Si (space group Fd$\bar{3}$m), interstitial Be at the perfect screw dislocation, Burgers vector 1/2⟨110⟩, line along ⟨110⟩, core structure: glide set, reconstructed with a double period, one defect per 15.4 Å of line by r²SCAN → distance from Be to its nearest atom (at the core, charge 0) 2.17 Å, Löwdin charge of Be (at the core, charge 0) 1.50 e, distance of its best site from the core's centre (charge 0) 1.8 Å, excess Voronoi volume of its best site in the clean core (charge 0) 3.8 %